Relaxed structures from a DFT study of As on N's site at the threading edge (a-type) dislocation in GaN (P63mc)

They can include metastable forms and reference structures, such as a clean host or a free molecule. Learned potentials proposed many of the starting structures, and made any amorphous part.

The defect in the dipole's cell (AsGa340N339, charge +2), relaxed in r2SCAN:
680
Lattice="27.1075 0 -0.0001 1.6682 27.6389 -0.0003 0 0 10.3674" pbc="T T T"
Ga 19.426 0.168 0.006
Ga 22.785 0.174 0.008
Ga 16.031 0.343 0.008
Ga 26.218 0.355 0.008
Ga 2.52 0.54 0.006
Ga 12.64 0.544 0.006
Ga 5.911 0.699 0.005
Ga 9.263 0.704 0.005
Ga 17.809 2.939 0.003
Ga 21.123 2.881 0.004
Ga 24.445 2.93 0.003
Ga 0.718 3.084 0.003
Ga 14.449 3.103 0.002
Ga 4.136 3.285 0.003
Ga 11.045 3.313 0.002
Ga 7.594 3.467 0.004
Ga 19.517 5.626 0.001
Ga 22.765 5.614 0.002
Ga 26.037 5.686 -0.001
Ga 18.038 8.429 0.003
Ga 21.161 8.365 0.005
Ga 24.296 8.389 0.005
Ga 27.407 8.505 0.004
Ga 14.955 8.572 0.001
Ga 3.333 8.719 0.002
Ga 22.714 11.138 0.009
Ga 19.644 11.173 0.007
Ga 25.775 11.227 0.008
Ga 16.612 11.32 0.003
Ga 1.67 11.443 0.003
Ga 21.189 13.909 0.011
Ga 24.235 13.939 0.013
Ga 18.179 14.065 0.007
Ga 27.217 14.177 0.008
Ga 15.199 14.283 0.001
Ga 3.09 14.429 0.004
Ga 12.222 14.502 -0.001
Ga 6.119 14.599 -0.001
Ga 22.724 16.634 0.013
Ga 19.735 16.784 0.012
Ga 25.648 16.914 0.01
Ga 16.775 17.042 0.005
Ga 1.547 17.14 0.008
Ga 13.778 17.238 0.003
Ga 4.58 17.318 0.006
Ga 7.655 17.394 0.002
Ga 10.733 17.364 0.002
Ga 21.331 19.476 0.007
Ga 18.438 19.792 0.006
Ga 27.019 19.837 0.017
Ga 2.976 20.03 0.011
Ga 15.413 19.975 0.007
Ga 6.085 20.137 0.005
Ga 12.33 20.102 0.005
Ga 9.213 20.16 0.004
Ga 17.297 22.644 0.005
Ga 4.403 22.835 0.004
Ga 14.062 22.802 0.004
Ga 7.625 22.903 0.004
Ga 10.843 22.892 0.004
Ga 22.732 25.013 0.022
Ga 19.266 25.215 0.013
Ga 26.314 25.283 0.014
Ga 2.597 25.448 0.007
Ga 15.878 25.422 0.008
Ga 5.942 25.588 0.005
Ga 9.246 25.636 0.005
Ga 12.545 25.577 0.005
As 23.983 20.87 1.837
N 14.951 8.589 1.948
N 3.333 8.742 1.942
N 11.937 8.806 1.936
N 6.164 9.143 1.893
N 9.121 9.192 1.885
N 19.653 11.191 1.948
N 22.713 11.156 1.949
N 25.763 11.25 1.948
N 16.625 11.344 1.946
N 1.651 11.474 1.945
N 13.633 11.551 1.94
N 4.59 11.771 1.926
N 10.698 11.826 1.922
N 7.638 11.919 1.918
N 21.199 13.929 1.943
N 24.223 13.966 1.945
N 18.2 14.094 1.946
N 27.186 14.221 1.949
N 15.219 14.312 1.943
N 3.06 14.458 1.94
N 12.239 14.527 1.936
N 6.102 14.62 1.934
N 9.188 14.642 1.933
N 22.726 16.642 1.937
N 19.759 16.81 1.944
N 16.797 17.07 1.947
N 1.518 17.167 1.946
N 4.559 17.336 1.945
N 13.793 17.26 1.943
N 7.648 17.406 1.942
N 10.739 17.379 1.942
N 21.421 19.465 1.939
N 18.473 19.806 1.948
N 15.425 19.987 1.949
N 6.073 20.141 1.95
N 12.335 20.11 1.949
N 9.21 20.164 1.949
N 25.136 22.397 1.91
N 19.44 0.124 1.977
N 22.787 0.123 1.977
N 16.039 0.307 1.972
N 26.196 0.289 1.971
N 2.508 0.498 1.969
N 12.643 0.51 1.97
N 5.905 0.673 1.973
N 9.261 0.681 1.974
N 17.816 2.91 1.968
N 21.126 2.853 1.967
N 24.441 2.894 1.968
N 0.709 3.041 1.967
N 14.452 3.072 1.967
N 4.13 3.247 1.971
N 11.046 3.278 1.971
N 7.591 3.455 1.985
N 19.518 5.615 1.961
N 22.766 5.601 1.962
N 16.256 5.709 1.962
N 26.038 5.67 1.963
N 2.257 5.83 1.966
N 12.94 5.883 1.964
N 5.674 6.105 1.976
N 9.525 6.161 1.974
N 18.039 8.439 1.952
N 21.163 8.371 1.954
N 24.296 8.396 1.954
N 27.406 8.518 1.951
N 25.615 16.977 1.957
N 26.983 19.857 1.961
N 2.951 20.04 1.953
N 20.51 22.419 1.958
N 17.275 22.638 1.959
N 28.295 22.677 1.951
N 4.399 22.822 1.957
N 14.057 22.794 1.958
N 7.621 22.894 1.957
N 10.84 22.884 1.957
N 22.772 24.933 1.995
N 19.271 25.183 1.979
N 26.257 25.158 1.975
N 2.581 25.406 1.966
N 15.88 25.395 1.968
N 5.933 25.562 1.966
N 9.243 25.616 1.966
N 12.545 25.556 1.966
Ga 19.459 1.996 2.597
Ga 22.786 1.996 2.598
Ga 26.16 2.142 2.597
Ga 16.094 2.152 2.598
Ga 2.464 2.338 2.6
Ga 12.704 2.352 2.599
Ga 5.893 2.53 2.603
Ga 9.291 2.54 2.602
Ga 21.136 4.704 2.596
Ga 24.415 4.745 2.596
Ga 17.863 4.76 2.595
Ga 0.631 4.88 2.596
Ga 14.553 4.911 2.594
Ga 4.024 5.081 2.601
Ga 11.168 5.117 2.599
Ga 7.584 5.317 2.638
Ga 22.736 7.442 2.598
Ga 16.44 7.55 2.596
Ga 19.578 7.457 2.598
Ga 25.893 7.509 2.598
Ga 1.907 7.652 2.598
Ga 13.347 7.705 2.595
Ga 4.935 7.868 2.597
Ga 10.347 7.916 2.593
Ga 21.171 10.201 2.6
Ga 24.265 10.226 2.601
Ga 18.09 10.274 2.598
Ga 15.057 10.43 2.594
Ga 27.332 10.351 2.599
Ga 3.228 10.578 2.593
Ga 12.066 10.643 2.588
Ga 6.151 10.935 2.59
Ga 9.149 10.973 2.586
Ga 19.649 13.008 2.601
Ga 22.717 12.966 2.606
Ga 25.776 13.066 2.603
Ga 16.639 13.179 2.595
Ga 1.653 13.308 2.595
Ga 13.657 13.391 2.59
Ga 4.627 13.578 2.594
Ga 10.685 13.632 2.59
Ga 7.653 13.712 2.591
Ga 21.174 15.712 2.608
Ga 24.261 15.75 2.614
Ga 18.191 15.916 2.601
Ga 27.212 16.047 2.598
Ga 15.228 16.151 2.593
Ga 3.094 16.274 2.599
Ga 12.232 16.349 2.592
Ga 6.126 16.432 2.594
Ga 9.189 16.455 2.592
Ga 19.797 18.61 2.602
Ga 25.571 18.778 2.646
Ga 16.869 18.908 2.597
Ga 1.493 18.979 2.603
Ga 13.838 19.091 2.594
Ga 4.551 19.157 2.597
Ga 7.652 19.229 2.594
Ga 10.758 19.205 2.593
Ga 18.779 21.626 2.603
Ga 26.829 21.666 2.623
Ga 15.608 21.815 2.594
Ga 2.85 21.865 2.598
Ga 12.421 21.94 2.593
Ga 6.036 21.97 2.595
Ga 9.23 21.995 2.593
Ga 20.9 24.231 2.613
Ga 24.576 24.237 2.609
Ga 17.498 24.462 2.599
Ga 28.062 24.497 2.599
Ga 14.167 24.627 2.595
Ga 4.306 24.654 2.596
Ga 7.605 24.73 2.595
Ga 10.879 24.721 2.595
Ga 22.775 26.864 2.602
Ga 19.354 27.029 2.601
Ga 26.198 27.032 2.596
Ga 2.521 27.242 2.598
Ga 15.956 27.232 2.598
Ga 5.913 27.405 2.597
Ga 12.585 27.401 2.597
Ga 9.254 27.463 2.597
Ga 7.658 8.433 2.717
Ga 22.681 18.329 2.696
Ga 21.753 21.212 2.727
N 22.736 7.445 4.545
N 16.451 7.544 4.541
N 19.583 7.457 4.545
N 25.886 7.51 4.543
N 1.891 7.646 4.536
N 13.371 7.691 4.533
N 4.905 7.844 4.525
N 10.388 7.886 4.52
N 7.664 8.14 4.511
N 21.171 10.197 4.542
N 24.269 10.221 4.542
N 18.089 10.262 4.539
N 27.34 10.338 4.538
N 15.054 10.411 4.535
N 3.24 10.558 4.531
N 12.061 10.623 4.527
N 6.169 10.891 4.507
N 9.138 10.933 4.502
N 19.645 12.999 4.537
N 22.72 12.964 4.542
N 25.791 13.054 4.539
N 16.629 13.159 4.536
N 1.677 13.283 4.535
N 13.644 13.369 4.532
N 4.645 13.557 4.525
N 10.672 13.61 4.521
N 7.655 13.693 4.518
N 21.184 15.718 4.533
N 24.266 15.748 4.537
N 18.19 15.9 4.537
N 27.236 16.013 4.534
N 15.22 16.13 4.536
N 3.105 16.262 4.537
N 12.222 16.332 4.532
N 6.131 16.42 4.531
N 9.185 16.442 4.529
N 19.8 18.602 4.522
N 16.869 18.89 4.54
N 1.485 18.982 4.541
N 13.837 19.077 4.54
N 4.547 19.152 4.54
N 7.649 19.224 4.539
N 10.755 19.196 4.539
N 12.426 21.941 4.55
N 6.019 21.974 4.55
N 9.225 21.998 4.548
N 19.46 2.013 4.562
N 22.789 2.013 4.562
N 16.097 2.176 4.56
N 26.162 2.173 4.557
N 2.461 2.368 4.561
N 12.706 2.379 4.562
N 5.893 2.551 4.571
N 9.289 2.56 4.571
N 21.138 4.716 4.554
N 17.868 4.773 4.554
N 24.414 4.76 4.554
N 0.626 4.904 4.554
N 14.561 4.928 4.553
N 4.018 5.108 4.563
N 11.175 5.14 4.562
N 7.586 5.326 4.596
N 22.755 18.389 4.559
N 25.608 18.739 4.567
N 21.933 21.209 4.601
N 18.832 21.618 4.563
N 26.684 21.671 4.553
N 15.628 21.813 4.554
N 2.802 21.866 4.553
N 24.575 24.244 4.555
N 20.935 24.253 4.58
N 17.517 24.477 4.565
N 28.038 24.509 4.562
N 14.174 24.641 4.559
N 4.292 24.668 4.558
N 7.599 24.743 4.556
N 10.88 24.733 4.556
N 22.78 26.875 4.575
N 19.36 27.053 4.567
N 26.201 27.07 4.558
N 2.515 27.269 4.56
N 15.961 27.257 4.562
N 5.91 27.427 4.562
N 12.585 27.422 4.563
N 9.252 27.482 4.562
Ga 19.426 0.169 5.192
Ga 22.786 0.172 5.193
Ga 16.03 0.345 5.192
Ga 26.216 0.351 5.192
Ga 2.519 0.539 5.191
Ga 12.639 0.544 5.19
Ga 5.91 0.698 5.189
Ga 9.262 0.703 5.189
Ga 17.809 2.939 5.186
Ga 21.123 2.88 5.187
Ga 24.445 2.929 5.187
Ga 0.717 3.083 5.186
Ga 14.449 3.103 5.186
Ga 4.135 3.285 5.187
Ga 11.045 3.313 5.185
Ga 7.594 3.467 5.188
Ga 19.517 5.625 5.184
Ga 22.765 5.613 5.185
Ga 16.257 5.72 5.181
Ga 26.037 5.685 5.183
Ga 2.256 5.846 5.178
Ga 12.946 5.894 5.175
Ga 5.682 6.13 5.173
Ga 9.522 6.194 5.17
Ga 18.038 8.428 5.187
Ga 21.161 8.364 5.189
Ga 24.296 8.388 5.189
Ga 27.407 8.503 5.188
Ga 14.955 8.572 5.184
Ga 3.334 8.717 5.185
Ga 11.947 8.783 5.18
Ga 6.204 9.086 5.164
Ga 9.097 9.136 5.158
Ga 22.713 11.135 5.194
Ga 19.643 11.17 5.192
Ga 25.776 11.223 5.193
Ga 16.612 11.32 5.186
Ga 1.673 11.438 5.186
Ga 13.623 11.525 5.181
Ga 4.619 11.739 5.179
Ga 10.682 11.796 5.176
Ga 7.645 11.892 5.175
Ga 21.184 13.901 5.2
Ga 24.236 13.928 5.203
Ga 18.178 14.066 5.191
Ga 27.226 14.163 5.193
Ga 15.199 14.283 5.184
Ga 3.092 14.428 5.188
Ga 12.222 14.502 5.182
Ga 6.12 14.599 5.183
Ga 9.186 14.623 5.181
Ga 22.712 16.586 5.224
Ga 19.736 16.79 5.2
Ga 25.678 16.854 5.208
Ga 16.775 17.042 5.189
Ga 1.549 17.141 5.2
Ga 13.778 17.238 5.187
Ga 4.582 17.319 5.19
Ga 7.655 17.394 5.185
Ga 10.733 17.364 5.185
Ga 21.321 19.511 5.187
Ga 18.441 19.789 5.192
Ga 27.03 19.851 5.215
Ga 2.973 20.029 5.196
Ga 15.414 19.974 5.189
Ga 6.083 20.137 5.189
Ga 12.331 20.102 5.188
Ga 9.212 20.16 5.187
Ga 20.579 22.418 5.2
Ga 17.29 22.645 5.188
Ga 28.279 22.697 5.213
Ga 4.396 22.834 5.193
Ga 14.06 22.802 5.188
Ga 7.622 22.903 5.188
Ga 10.841 22.892 5.188
Ga 22.731 25.009 5.209
Ga 19.263 25.219 5.199
Ga 26.306 25.268 5.209
Ga 2.595 25.446 5.195
Ga 15.877 25.423 5.192
Ga 5.941 25.587 5.19
Ga 9.246 25.636 5.189
Ga 12.544 25.577 5.189
Ga 25.163 22.602 5.326
Ga 24.069 19.416 5.422
N 19.517 5.616 7.145
N 22.766 5.602 7.145
N 16.255 5.709 7.146
N 26.038 5.671 7.146
N 2.259 5.831 7.149
N 12.94 5.883 7.148
N 18.038 8.438 7.136
N 21.162 8.371 7.138
N 24.296 8.395 7.137
N 27.407 8.516 7.135
N 14.95 8.588 7.132
N 3.337 8.738 7.125
N 11.937 8.806 7.119
N 6.165 9.142 7.076
N 9.121 9.191 7.069
N 19.65 11.188 7.132
N 22.712 11.153 7.133
N 25.765 11.245 7.132
N 16.623 11.342 7.13
N 1.657 11.462 7.128
N 13.633 11.55 7.123
N 4.592 11.77 7.11
N 10.698 11.826 7.105
N 7.639 11.918 7.101
N 21.191 13.924 7.13
N 24.224 13.958 7.132
N 18.195 14.089 7.129
N 27.205 14.19 7.132
N 15.216 14.31 7.127
N 3.065 14.455 7.125
N 12.238 14.527 7.119
N 6.105 14.619 7.118
N 9.188 14.641 7.116
N 22.707 16.617 7.127
N 19.745 16.804 7.13
N 25.667 16.885 7.132
N 16.788 17.069 7.131
N 1.527 17.166 7.137
N 4.566 17.336 7.128
N 13.789 17.26 7.127
N 7.65 17.406 7.125
N 10.738 17.379 7.125
N 21.303 19.45 7.093
N 18.427 19.808 7.134
N 27.034 19.864 7.131
N 2.971 20.041 7.135
N 15.407 19.99 7.131
N 6.079 20.142 7.133
N 12.329 20.111 7.132
N 9.21 20.165 7.132
N 25.046 22.483 7.146
N 17.274 22.643 7.144
N 4.389 22.82 7.143
N 14.055 22.796 7.142
N 7.618 22.894 7.141
N 10.838 22.885 7.141
N 5.932 25.561 7.15
N 9.242 25.617 7.15
N 19.438 0.132 7.161
N 22.786 0.137 7.161
N 16.039 0.307 7.156
N 26.206 0.31 7.153
N 2.509 0.499 7.153
N 12.643 0.511 7.154
N 5.905 0.673 7.157
N 9.261 0.681 7.158
N 17.814 2.912 7.152
N 21.124 2.858 7.151
N 24.442 2.899 7.152
N 0.713 3.048 7.15
N 14.452 3.072 7.151
N 4.13 3.247 7.154
N 11.045 3.278 7.155
N 7.591 3.454 7.168
N 5.675 6.104 7.16
N 9.524 6.161 7.158
N 20.526 22.431 7.15
N 28.258 22.666 7.151
N 22.764 24.962 7.18
N 19.275 25.182 7.165
N 26.277 25.221 7.164
N 2.578 25.406 7.153
N 15.881 25.396 7.152
N 12.545 25.557 7.15
N 24.07 19.582 7.257
Ga 26.674 21.671 7.74
Ga 19.457 2 7.78
Ga 22.784 2.003 7.78
Ga 16.094 2.152 7.781
Ga 26.165 2.152 7.78
Ga 2.464 2.339 7.783
Ga 12.704 2.353 7.783
Ga 5.893 2.53 7.786
Ga 9.291 2.54 7.786
Ga 21.135 4.707 7.78
Ga 24.415 4.748 7.779
Ga 17.862 4.762 7.779
Ga 0.633 4.884 7.78
Ga 14.552 4.911 7.778
Ga 4.024 5.081 7.785
Ga 11.168 5.117 7.782
Ga 7.584 5.317 7.822
Ga 22.736 7.443 7.782
Ga 16.439 7.549 7.78
Ga 19.577 7.458 7.781
Ga 25.893 7.509 7.782
Ga 1.909 7.652 7.782
Ga 13.347 7.704 7.779
Ga 4.936 7.866 7.781
Ga 10.347 7.915 7.777
Ga 21.17 10.201 7.784
Ga 24.265 10.225 7.785
Ga 18.089 10.272 7.782
Ga 27.334 10.349 7.783
Ga 15.055 10.429 7.778
Ga 3.233 10.573 7.777
Ga 12.066 10.642 7.772
Ga 6.153 10.934 7.773
Ga 9.15 10.973 7.77
Ga 19.646 13.005 7.785
Ga 22.715 12.966 7.788
Ga 25.778 13.062 7.787
Ga 16.636 13.176 7.779
Ga 1.665 13.293 7.781
Ga 13.655 13.39 7.774
Ga 4.631 13.577 7.777
Ga 10.685 13.631 7.774
Ga 7.654 13.712 7.774
Ga 21.174 15.716 7.797
Ga 24.257 15.753 7.797
Ga 18.183 15.91 7.782
Ga 27.235 16.011 7.791
Ga 15.222 16.149 7.777
Ga 3.102 16.274 7.781
Ga 12.23 16.349 7.776
Ga 6.13 16.431 7.778
Ga 9.19 16.455 7.776
Ga 22.71 18.383 7.778
Ga 19.755 18.605 7.791
Ga 25.659 18.709 7.769
Ga 16.844 18.907 7.781
Ga 1.508 18.993 7.788
Ga 13.828 19.091 7.778
Ga 4.559 19.159 7.781
Ga 7.654 19.23 7.778
Ga 10.755 19.205 7.777
Ga 18.768 21.62 7.787
Ga 15.606 21.815 7.777
Ga 2.822 21.865 7.773
Ga 12.419 21.941 7.776
Ga 6.03 21.971 7.776
Ga 9.228 21.995 7.776
Ga 20.922 24.24 7.798
Ga 24.589 24.224 7.761
Ga 17.502 24.466 7.783
Ga 28.044 24.494 7.772
Ga 14.167 24.629 7.779
Ga 4.301 24.653 7.778
Ga 7.603 24.73 7.778
Ga 10.879 24.721 7.778
Ga 22.777 26.87 7.782
Ga 19.356 27.03 7.783
Ga 26.206 27.057 7.777
Ga 2.519 27.243 7.78
Ga 15.957 27.232 7.782
Ga 5.912 27.405 7.78
Ga 12.585 27.401 7.781
Ga 9.253 27.463 7.781
Ga 7.658 8.432 7.901
Ga 21.686 21.121 7.851
N 19.46 2.013 9.747
N 22.788 2.015 9.746
N 16.098 2.175 9.744
N 26.163 2.177 9.743
N 2.462 2.369 9.745
N 12.706 2.379 9.746
N 21.138 4.716 9.738
N 17.868 4.773 9.738
N 24.414 4.761 9.738
N 0.626 4.906 9.738
N 14.562 4.928 9.737
N 4.018 5.108 9.746
N 11.175 5.14 9.746
N 22.736 7.445 9.729
N 16.452 7.544 9.725
N 19.583 7.458 9.729
N 25.886 7.511 9.727
N 1.891 7.647 9.72
N 13.371 7.691 9.717
N 4.904 7.845 9.71
N 10.387 7.886 9.704
N 7.664 8.14 9.695
N 21.172 10.198 9.726
N 24.269 10.222 9.726
N 18.089 10.263 9.723
N 27.339 10.34 9.723
N 15.054 10.411 9.719
N 3.239 10.56 9.716
N 12.061 10.623 9.711
N 6.168 10.892 9.691
N 9.138 10.933 9.686
N 19.647 13.002 9.723
N 22.722 12.967 9.725
N 25.789 13.058 9.724
N 16.629 13.159 9.72
N 1.671 13.289 9.723
N 13.644 13.369 9.716
N 4.644 13.557 9.709
N 10.672 13.61 9.705
N 7.655 13.693 9.702
N 21.194 15.728 9.726
N 24.267 15.757 9.727
N 18.187 15.898 9.72
N 27.217 16.029 9.734
N 15.22 16.13 9.721
N 3.104 16.261 9.72
N 12.222 16.332 9.716
N 6.131 16.419 9.715
N 9.185 16.442 9.713
N 22.741 18.403 9.706
N 19.79 18.602 9.723
N 25.615 18.752 9.706
N 16.865 18.89 9.727
N 1.489 18.985 9.734
N 13.836 19.078 9.725
N 4.55 19.151 9.726
N 7.65 19.224 9.723
N 10.755 19.196 9.723
N 21.947 21.17 9.687
N 18.844 21.616 9.745
N 26.726 21.658 9.714
N 15.632 21.812 9.737
N 2.818 21.863 9.732
N 12.428 21.941 9.733
N 6.024 21.974 9.732
N 9.227 21.998 9.732
N 24.585 24.27 9.749
N 17.52 24.476 9.749
N 28.039 24.512 9.746
N 14.175 24.641 9.742
N 4.293 24.669 9.742
N 7.6 24.743 9.74
N 10.88 24.733 9.74
N 26.204 27.082 9.747
N 2.516 27.271 9.744
N 15.962 27.256 9.746
N 5.91 27.428 9.746
N 12.586 27.422 9.746
N 9.253 27.482 9.746
N 5.893 2.551 9.755
N 9.289 2.56 9.755
N 7.586 5.326 9.779
N 20.947 24.246 9.768
N 22.781 26.875 9.76
N 19.363 27.05 9.751
Ga 24.012 19.748 9.991
Ga 6.204 9.086 10.347
Ga 9.097 9.136 10.342
Ga 16.257 5.72 10.365
Ga 2.256 5.847 10.362
Ga 12.946 5.894 10.358
Ga 5.682 6.13 10.357
Ga 9.522 6.194 10.354
Ga 11.947 8.783 10.364
Ga 13.623 11.525 10.365
Ga 4.618 11.739 10.363
Ga 10.681 11.796 10.36
Ga 7.644 11.892 10.359
Ga 9.185 14.623 10.365
Ga 20.605 22.402 10.365
Ga 25.249 22.631 10.364
Ga 28.303 22.695 10.365
